| crystal | space group | functional | unscreened plasma energy of free electrons [eV] | lowest plasmon [eV] | width of clear window above plasmon [eV] | plasmonic quality −ε1/ε2 at 633 nm | sunlight absorbed by an opaque piece [%] | daylight through a 10 nm film [%] |
|---|---|---|---|---|---|---|---|---|
| BaNiSr3 | #221 | r2SCAN meta-GGA | 2.57 | 4.90 | 0.00 | 0.29 | 45 | 42 |